compound, case, method, remark, sole stable charge state within the Si₀.₇₅Ge₀.₂₅ band gap [e]
a Si dangling bond (backed by three O) with added NH2 near the interface of SiO2 on Si0.75Ge0.25(110) strained to Si, 4.3 Å into the amorphous SiO2 from interface 2, HISS, one site in one model; shallow levels aren't counted; a lower structure may be missing, 0.00